DFT results

* rhombohedral Ga6AlP7 (No. 160), +2% uniaxial strain parallel to [11-20]: PBE lattice constant a 3.896 Å, lattice constant c 66.52 Å, density 3.726 g/cm³, mean distance to the nearest neighbour 2.383 Å, shortest distance from Al to its first shell of neighbours 2.381 Å, longest distance from Al to its first shell of neighbours 2.397 Å